Computed values

Task: estimate the DFT (r2SCAN) result for CaRu₂SiP (I4mm).
Answer: EFG tensor eigenvalue Vzz for Ca -3.01 ×10²¹ V/m², EFG asymmetry (Ca) 0.00, magnitude of the Ca quadrupole coupling constant 2.97 MHz, highest ν_NQR(Ca) 0.636 MHz, EFG tensor eigenvalue Vzz for Ru 5.27 ×10²¹ V/m² and EFG asymmetry (Ru) 0.25

Task: estimate the r²SCAN+rVV10 result for BaSrMgSb₂ (Cmc2₁).
Answer: EFG tensor eigenvalue Vzz for Ba 6.72 ×10²¹ V/m², EFG asymmetry (Ba) 0.38, magnitude of the Ba quadrupole coupling constant 38.4 MHz, highest ν_NQR(Ba) 19.6 MHz, EFG tensor eigenvalue Vzz for Sr 3.17 ×10²¹ V/m² and EFG asymmetry (Sr) 0.12

Q: What does r²SCAN+rVV10 give for C₁₂H₁₅NO₅ (P2₁)?
A: The EFG tensor eigenvalue Vzz for N is -5.76 ×10²¹ V/m², the EFG asymmetry (N) is 0.14, the magnitude of the N quadrupole coupling constant is 2.85 MHz and the highest ν_NQR(N) is 2.24 MHz.

Task: estimate the r²SCAN+rVV10 result for TlCu₂ICl₂ (P2₁/m).
Answer: EFG tensor eigenvalue Vzz for I 31.6 ×10²¹ V/m², EFG asymmetry (I) 0.28, magnitude of the I quadrupole coupling constant 525 MHz and highest ν_NQR(I) 155 MHz

Q: What does DFT (r2SCAN) give for Zr2W2C3 (C2/m)?
A: The EFG tensor eigenvalue Vzz for Zr is 2.90 ×10²¹ V/m², the EFG asymmetry (Zr) is 0.78, the magnitude of the Zr quadrupole coupling constant is 12.4 MHz, the highest ν_NQR(Zr) is 3.39 MHz, the EFG tensor eigenvalue Vzz for W is -35.7 ×10²¹ V/m² and the EFG asymmetry (W) is 0.12.

Q: What does r²SCAN+rVV10 give for TlScSn₂Br₈ (P1̄)?
A: The EFG tensor eigenvalue Vzz for Tl is -11.8 ×10²¹ V/m², the EFG asymmetry (Tl) is 0.68, the EFG tensor eigenvalue Vzz for Sc is 2.06 ×10²¹ V/m², the EFG asymmetry (Sc) is 0.27, the magnitude of the Sc quadrupole coupling constant is 10.9 MHz and the highest ν_NQR(Sc) is 2.33 MHz.

Task: estimate the DFT (r2SCAN) result for LiTlO2 (I41/amd).
Answer: EFG tensor eigenvalue Vzz for O -8.05 ×10²¹ V/m², EFG asymmetry (O) 0.43, magnitude of the O quadrupole coupling constant 4.99 MHz and highest ν_NQR(O) 1.45 MHz

Task: estimate the DFT (r2SCAN) result for Sr2Pd2In3 (C2/m).
Answer: EFG tensor eigenvalue Vzz for Sr -6.42 ×10²¹ V/m², EFG asymmetry (Sr) 0.44, magnitude of the Sr quadrupole coupling constant 47.3 MHz, highest ν_NQR(Sr) 7.76 MHz, EFG tensor eigenvalue Vzz for Pd 7.98 ×10²¹ V/m² and EFG asymmetry (Pd) 0.31

Q: What does DFT (r2SCAN) give for BaMg₄Ga₂ (Cmmm)?
A: The EFG tensor eigenvalue Vzz for Ba is 5.19 ×10²¹ V/m², the EFG asymmetry (Ba) is 0.03, the magnitude of the Ba quadrupole coupling constant is 29.6 MHz, the highest ν_NQR(Ba) is 14.8 MHz, the EFG tensor eigenvalue Vzz for Ga is 3.79 ×10²¹ V/m² and the EFG asymmetry (Ga) is 0.12.

Task: estimate the DFT (r2SCAN) result for Ti₅NbPt₂ (P4̄m2).
Answer: EFG tensor eigenvalue Vzz for Nb 16.8 ×10²¹ V/m², EFG asymmetry (Nb) 0.00, magnitude of the Nb quadrupole coupling constant 130 MHz and highest ν_NQR(Nb) 21.7 MHz

Q: What does DFT (r2SCAN) give for ZrNi₁₅Zn₄ (P4/mmm)?
A: The EFG tensor eigenvalue Vzz for Zr is 0.01 ×10²¹ V/m².

Task: estimate the DFT (r2SCAN) result for ScHfIn (I4mm).
Answer: EFG tensor eigenvalue Vzz for Sc 0.85 ×10²¹ V/m², EFG asymmetry (Sc) 0.00, magnitude of the Sc quadrupole coupling constant 4.53 MHz, highest ν_NQR(Sc) 0.970 MHz, EFG tensor eigenvalue Vzz for Hf 14.9 ×10²¹ V/m² and EFG asymmetry (Hf) 0.00

Task: estimate the DFT (r2SCAN) result for Mg₂SnS₄ (P4₁22).
Answer: EFG tensor eigenvalue Vzz for Sn 1.73 ×10²¹ V/m² and EFG asymmetry (Sn) 0.82

Q: What does DFT (r2SCAN) give for AgBiO₂ (C2/m)?
A: The EFG tensor eigenvalue Vzz for Bi is -42.8 ×10²¹ V/m², the EFG asymmetry (Bi) is 0.41, the magnitude of the Bi quadrupole coupling constant is 437 MHz and the highest ν_NQR(Bi) is 71.8 MHz.

Q: What does DFT (r2SCAN) give for BaPd₄In₆ (P6̄m2)?
A: The EFG tensor eigenvalue Vzz for Ba is -5.15 ×10²¹ V/m², the EFG asymmetry (Ba) is 0.00, the magnitude of the Ba quadrupole coupling constant is 29.4 MHz and the highest ν_NQR(Ba) is 14.7 MHz.

Task: estimate the r²SCAN+rVV10 result for Ba₄AgGa₅Se₁₂ (P4̄).
Answer: EFG tensor eigenvalue Vzz for Ag 5.22 ×10²¹ V/m² and EFG asymmetry (Ag) 0.35